Computed values

Al2CuSi2As5 (C2) | HSE06 | computed lowest direct bandgap: 1.17 eV